Computed values

1. LaYTaNbO₈ (C2): PBE (remark: doubtful: it includes the strain energy of another functional's geometry) energy relative to the composition-weighted average of LaYNb₂O₈ and LaYTa₂O₈ in their C2 forms 0.180 meV atom⁻¹